Formula; Method; Remark; Standard deviation over sites of the filled Kohn-Sham level of H (charge -1) [eV]
a-In-Si-O (In:Si = 14:1) containing an H_i defect; HSE06 (relaxed in HSE06); "a learned potential made the glass; probably too shallow; leaves out levels buried in the valence band"; 0.18